Computed values

HSE06 (partly with r2SCAN force constants) + T-matrix and Boltzmann transport predicts that a substitutional tin impurity at the carbon site (Sn_{C}) in 4H-SiC (P6_3mc, hexagonal) (4H structure, h site of the C sublattice, defect charge +1, 1 unpaired e⁻, 1 × 10^20 defects per cm³, scattering by free carriers omitted, mean over directions) (remark: the same calculation in r2SCAN missed its lab check on dopants that give free carriers; the defect's scattering is probably a little low; leaves out scattering by the defect's spin or reorientation; rough, as its electronic state depends on the k-points) has a LTC at 300 K with the defect modelled solely by changes in interatomic force constants of 171 W/mK.
HSE06 (partly with r2SCAN force constants) + T-matrix and Boltzmann transport gives Pb on Al's site in wurtzite AlN (P63mc) (charge +1, no free-carrier scattering, 1e20 defects/cm³, averaged over directions) (remark: the same calculation in r2SCAN missed its lab check on dopants that give free carriers; the defect's scattering is probably a little low; from a small supercell, whose images affect the defect strongly) a LTC at 300 K with the defect modelled solely by changes in interatomic force constants of 240 W/mK.